Calculated properties

When a free-standing 0.9 nm thick (100) film of hafnium nitride (space group Fm-3m) (4-monolayer film, J ∥ [011], 300 K) is calculated with DFT-r2SCAN (remark: not checked against measurements), the ballistic conductance per unit width is 13.0 G₀/nm, the ballistic electrical conductance divided by cross-section area is 1.12 ×10¹⁵ S/m², the bulk-normalized ballistic conductance per area is 0.967 and the CRTA conductivity divided by the bulk value at identical τ is 0.727.